Calculated properties

We ran HSE06-D3(BJ)//r2SCAN+rVV10 on the etch step (*Si)(*SiH)2SiH + NH3(g) → (*Si)(*SiH)SiH(NH2) + *SiH2 (NH3 breaking the Si-Si chain bond) on H-Si(110) surface with each top Si atom singly terminated (1.25 nm² slab model) (remark: r2SCAN+rVV10 missed its lab check on barriers) and found that its activation energy Ea with respect to the adsorbed reactant state is 1.81 eV, its ΔETS vs. isolated reactants is 1.65 eV, its reverse activation energy is 1.02 eV and its overall forward barrier (maximum energy rise between any two states in reaction order) is 1.81 eV.

We ran r2SCAN + T-matrix and Boltzmann transport on Cd_{Si} in 3C-SiC (charge -2, defect conc. 1E20 cm-3, w/o free-carrier scattering) (remark: this method missed its lab check on dopants that give free carriers; the defect's scattering is probably a little low; may not be converged in the phonon mesh) and found that its suppression of the phonon thermal conductivity at 300 K is 59 % and its excess thermal resistivity at 300 K is 2.9 m K/kW.

When the reaction Ir(acac)(CO)2(g) + 2 AlCl3(g) + 2 H2(g) → IrAl(s) + Al(acac)Cl2(g) + 2 CO(g) + 4 HCl(g) (acac: acetylacetonate) is calculated with ωB97M(2) with measured sublimation enthalpies and rev-vdW-DF2's formation energy of the solid (remark: the same calculation in ωB97M-V missed its lab check), the 298 K reaction enthalpy is 1.13 eV.

We ran HSE06 on r2SCAN geometries on an O atom (bonded to 2 In and 2 Ga at 1.92 to 2.16 Å) in amorphous InGaZnO4 (defect-free, quenched sample 5) (remark: such values missed their lab check; a learned potential made the glass) and found that its nuclear quadrupole coupling constant C_Q of ¹⁷O is 2.57 MHz.

When the reaction MoOF2* → MoF2* + O* on Mo(110) is calculated with rev-vdW-DF2 (remark: this method missed its lab check; the saddle has no imaginary mode on a rigid slab; the barrier may be too low, as DFT didn't follow the whole path), the activation barrier relative to the adsorbed reactant is 0.24 eV.

We ran LAK ΔSCF on r2SCAN geometries on an O atom (bonded to 2 Hf at 2.03 to 2.12 Å and 1 Zr at 2.21 Å; 4.6 Å into the orthorhombic Hf0.5Zr0.5O2 from the electrode's outer plane that the polarization points towards) in a stack of W(001)/o-Hf₀.₅Zr₀.₅O₂/W(001) capacitor with an excess of 6.0 O/nm² (remark: atoms' shifts narrowly missed their lab check; one small model of the interface; the stack has a lower, rebuilt form; the oxide's binding energies are probably too high) and found that its XPS binding energy of O 1s with respect to the Fermi level, calibrated to a single experimental line is 530.40 eV.

We ran r2SCAN ΔSCF on r2SCAN+rVV10 geometries on a Si atom (in C7H20NSi, which has no bond to the surface; bonded to 3 C and N) of reacted SiMe3(NEt2) (turned into C7H20NSi (with H from the slab, with no bond to the surface)) on Ru(0001) with 1 ML of H in fcc sites (θ = 0.99 nm⁻²) (remark: its lab check passed, but had no case like this; other products may be lower; the hole is probably overscreened in this small cell; a charge-transfer final state, so the main line may lie higher) and found that its Fermi-referenced Si 2p3/2 XPS binding energy calibrated to a single measured peak is 102.64 eV.

We ran rev-vdW-DF2//r2SCAN+rVV10 on the reaction pyrrole → C4H4N* + H* (by C-H scission, with the H going to the surface's N) on TiN(100) (clean surface) (slab cell with a surface area of 1.16 nm²) (remark: not checked against measurements; its electronic state is in doubt) and found that its ΔE_rxn (separated reactants → adsorbed products) is 0.47 eV.

When Mgᵢ in hexagonal GaN (optimal growth conditions for doping, Mg at -0.67 eV on a chemical-potential scale where the pure element is 0) is calculated with r2SCAN with HSE06 band edges (remark: a lower state may be missing; not checked against measurements), the formation energy at the VBM for charge state +2 is -0.28 eV and the defect formation energy E^f for a mid-gap Fermi level is 2.93 eV.

When a free-standing Hf₀.₅Zr₀.₅O₂ slab (parent phase: tetragonal P42/nmc, orientation: (101), cation layers: 6) (indexed on a 3.6 × 3.6 × 5.2 Å cell, Hf and Zr in alternate planes, bare, doped with 1 Si for Hf per 45 Å² cell, dopants in the middle layers) is calculated with r2SCAN+rVV10 (remark: not checked against measurements), the energy to dissolve Si, consuming low cristobalite and producing monoclinic HfO₂ is 0.725 eV per Si and the unsigned change in vacuum-level step relative to the undoped film is 0.08 eV.

We ran transition-state theory on HSE06-D3(BJ)//r2SCAN+rVV10 on the reaction [C5H7O2]* + Mo(NtBu)2(NMe2)2 → NMe2* + [C5H7O2]Mo(NtBu)2(NMe2) (Mo(NtBu)2(NMe2)2 = bis(tert-butylimido)bis(dimethylamido)molybdenum) at a full inhibitor layer of acetylacetone (enol) (bound by Hacac + NH2* → C5H7O2* + NH3; 3.4 per nm²), less one molecule per cell, on amorphous Si₃N₄ film surface with NH₂ and NH site densities of 4.3 and 4.3 nm⁻², respectively (1.16 nm² slab cell, gas phase at 10 Pa) (remark: not checked against measurements; crowded by its periodic images; from a constrained structure, not a true saddle; its edge-sharing tetrahedra may be unusually reactive; one patch of a glass that a learned potential made; the final products' energy is unknown; the slab has a lower form; with estimated vibrations) and found that its log10 of the site-normalised net rate (s⁻¹) at 150 °C, parallel reactions not considered is -52.6, its log10 of the site-normalised net rate (s⁻¹) at 250 °C, parallel reactions not considered is -43.6 and its log10 of the site-normalised net rate (s⁻¹) at 350 °C, parallel reactions not considered is -37.4.

When aluminum-site vanadium in zinc-blende AlAs is calculated with HSE06 hybrid DFT (remark: this method missed its lab check on levels), the ZPL (h⁺ capture at q = -1) is 1.66 eV, the Franck-Condon shift dFC for capture of a hole by a center of charge -1 is 0.21 eV, the avg. phonon energy (h⁺ capture at q = -1) is 36 meV, the lower bound on the Huang–Rhys factor S for hole capture in charge state -1 is 5.9, the classical barrier for nonradiative hole capture in charge state -1 is 2.49 eV and the peak emission energy Eem for hole capture at charge -1 (if radiative) is 1.45 eV.

We ran r2SCAN+rVV10 on t-phase HfO₂ (P42/nmc) with 6.25% Fe (cation-site basis) and 1.56% compensating O vacancies (O-site basis) (cell and ions relaxed to zero stress, single Hf₃₀Fe₂O₆₃ SQS cell) (remark: this method missed its lab check; the tetragonal cell is distorted, and is tetragonal only on average) and found that its total energy difference with respect to the polar Pca2_1 polymorph is 32.9 meV per formula unit.

We ran r2SCAN+rVV10//rev-vdW-DF2 on CH₂ adsorbed on the Si/Ti termination of Ti₅Si₃(0001) (remark: the same calculation in rev-vdW-DF2 missed its lab check; run without spin, with rev-vdW-DF2's change with spin added; the program warned about an electronic state) and found that its ΔE_form (ref. CH₄(g) and H₂(g)) is -0.01 eV.

We ran r2SCAN meta-GGA on Co_{Al} in alpha-Al₂O₃ (ground-state structure at each charge state q) (remark: not checked against measurements) and found that its trap level Et − Ev (0/1−) is 3.07 eV, its pressure coefficient of ε(0/-1) − EV is 34 meV/GPa and its pressure coefficient of the depth of the (0/-1) charge transition level below the conduction band edge is 16 meV/GPa.

When the (O_{N} + V_{Si}) complex in sinoite (Si₂N₂O) (charge -2, spin 1/2, about C1 symmetry, nucleus: Si with 3 N at 1.64 to 1.77 Å and 1 O at 1.65 Å, 3.08 Å from the atom with the most spin) is calculated with DD-PBE0 on HSE06 geometries (remark: the isotropic part lacks core polarization), the ²⁹Si Fermi contact term is 9.59 MHz and the ²⁹Si dipolar hyperfine coupling T (A∥ = a_iso + 2T) is 0.47 MHz.

We ran r2SCAN+rVV10 on the etch reaction LaCl3(s) + 2 NH3(g) → LaCl3(NH3)2(g) of crystalline LaCl₃ (space group P63/m) and found that its overall energy of reaction per atom etched is 1.19 eV.

When an O atom (bonded to 2 In and 2 Zn; 3.07 Å from the defect) at an O vacancy holding two H (charge 0; as two H on metals; the missing O was bonded to 1 In, 1 Ga and 2 Zn; nearest metals Zn at 1.9 Å, Ga at 1.9 Å, Zn at 2.2 Å, In at 2.8 Å and Ga at 3.4 Å) in amorphous In-Ga-Zn oxide (In:Ga:Zn = 3:1:2) is calculated with r2SCAN meta-GGA (remark: not checked against measurements; a learned potential made the glass; with the core hole its sign may differ), the O 1s BE shift (initial state only) vs. mean O BE of the defect-free film is -0.19 eV and the O 1s binding energy shift in the initial-state approximation, relative to the same atom without the defect is -0.09 eV.

We ran r2SCAN+rVV10 on a free-standing (10-10) film of 7 cation layers cut from α (corundum, R-3c) Ga2O3 (indexed on a 5.0 × 5.0 × 13.4 Å cell, bare) (remark: not checked against measurements) and found that its mean cation Bader charge QB in cation layer 1 from the surface, averaged over the upper and lower faces is 1.87 e, its mean cation Bader charge QB in cation layer 2 from the surface, averaged over the upper and lower faces is 1.95 e, its mean cation Bader charge QB in cation layer 3 from the surface, averaged over the upper and lower faces is 1.97 e and its mean cation Bader charge QB in cation layer 4 from the surface, averaged over the upper and lower faces is 1.97 e.

We ran transition-state theory on HSE06-D3(BJ)//r2SCAN+rVV10 on the reaction O-InMe2* + NH2 → O-InMe(CH2)* + NH3 (hydrogen abstraction by a radical; following O-H* + InMe3 → O-InMe2* + CH4; the grafted In is bonded to one O and one OH of the surface) on (101)-oriented alpha-cristobalite SiO₂ with a silanol number of 4.9 OH/nm2 (all single silanols) (lateral cell size 1.63 nm²) (remark: not checked against measurements; depends by tenths of an eV on whether the radical is hydrogen-bonded; depends on whether the radical takes a hydrogen bond) and found that its log10 of the pseudo-first-order rate constant (s⁻¹) for reaction of a free site with the gas at 1 Torr and 100 °C is 0.6, its log10 of the pseudo-first-order rate constant (s⁻¹) for reaction of a free site with the gas at 1 Torr and 200 °C is 1.1, its log10 of the pseudo-first-order rate constant (s⁻¹) for reaction of a free site with the gas at 1 Torr and 300 °C is 1.5, its log10 of the pseudo-first-order rate constant (s⁻¹) for reaction of a free site with the gas at 1 Torr and 400 °C is 1.8, its lg(k/s⁻¹) for passage over the barrier from the adsorbed state at 100 °C is 7.5 and its lg(k/s⁻¹) for passage over the barrier from the adsorbed state at 200 °C is 8.4.

We ran r2SCAN meta-GGA on Cu (space group Fm3̄m) (tensile axis ∥ [100], all other σij = 0) (remark: past the first instability in r2SCAN) and found that its separation of the neighboring copper atoms pulled apart most under tensile loading to 25% strain is 2.799 Å, its separation of the neighboring copper atoms pulled apart most under tensile loading to 25.6% strain is 2.807 Å, its separation of the neighboring copper atoms pulled apart most under tensile loading to 26.2% strain is 2.816 Å, its separation of the neighboring copper atoms pulled apart most under tensile loading to 27.5% strain is 2.833 Å, its separation of the neighboring copper atoms pulled apart most under tensile loading to 30% strain is 2.867 Å and its separation of the neighboring copper atoms pulled apart most under tensile loading to 32.5% strain is 2.901 Å.

We ran ωB97M-V//r2SCAN+rVV10 on SiH2I2 adsorbed on Ge(100)-(2×1), with one Cl on each dimer atom (coverage 0.78 per nm², reacted: split into SiH2ClI (with Cl from the surface, unbound) and I (on Ge), 1 I-Si bond opened) (remark: not checked against measurements; other products may be lower) and found that its E_ads for reactive adsorption from the gas phase (negative if exothermic) is -0.82 eV.

We ran r2SCAN+rVV10 on a freestanding HfO₂ membrane with (011) faces and 8 cation layers, derived from the monoclinic P21/c polymorph (NH₃ uptake: 1 per 37 Å² per face) (remark: not checked against measurements) and found that its mean bond length in cation plane 1 from each surface, averaged over both sides is 2.087 Å, its mean bond length in cation plane 2 from each surface, averaged over both sides is 2.126 Å, its mean bond length in cation plane 3 from each surface, averaged over both sides is 2.122 Å and its mean bond length in cation plane 4 from each surface, averaged over both sides is 2.123 Å.

We ran DD-RSH-CAM on Br_{O} in HfZrO₄ (space group P1̄) (chemically ordered alloy, 2i lattice site, neighbour shell of 1 Hf, 2 Zr and 1 O with mean radius 2.20 Å) (remark: a lower state may be missing; this method missed its lab check) and found that its trap level Et − Ev (1+/0) is 5.61 eV and its trap depth Ec − Et (1+/0) is 0.90 eV.